ωB97M-V//r2SCAN+rVV10 run on Mo(C6H6)2 adsorbed on dried amorphous SiO2, with strained, exposed Si and 1.4 free OH per nm², coverage 0.69 per nm², intact (remark: the same calculation in r2SCAN+rVV10 missed its lab check; one small patch, and a learned potential made the glass; the surface is metastable, as it has a lower form) finished: electronic adsorption energy ΔE_ads, exothermic negative = -0.99 eV